Calculated properties

According to HSE06 ΔSCF on r2SCAN geometries, a Ga atom (neighbours O at 1.82, 1.84, 1.84 and 1.90 Å; nearest metal Zn at 3.05 Å) in amorphous GaZnO_x (Ga/Zn = 2/1) (defect-free, melt-quenched sample 3) (remark: not checked against measurements; a learned potential made the glass) has a Ga 2p BE shift vs. mean Ga BE of the defect-free film of 0.03 eV.
At the HSE06 ΔSCF level, a Ga atom (bonded to 3 N at 1.85 to 1.88 Å; 2.4 Å from the defect's centre; 4.6 Å into the GaN from the interface) (the lower in binding energy of 2 such) at an N vacancy (charge +3; 3.4 Å into the GaN from the interface) in a stack of SiO2 on (1-100)-oriented GaN (remark: atoms' shifts narrowly missed their lab check; one small model of the interface) shows a Ga 2p CLS vs. the same atom with the defect absent of 2.10 eV.